{"compound": "Au2Zn3", "space_group": "I4/mmm", "system": "(112) surface", "method": "DFT-r2SCAN", "E_surf [J/m²]": 0.82}
{"compound": "PbHfS₃(100) surface", "space_group": "Pnma", "method": "r2SCAN+rVV10", "E_surf [J/m²]": 0.73}